## monoclinic Al7Co (P2/m)
r²SCAN results
average nearest-neighbor distance at the 12-coordinate Co site: 2.686 Å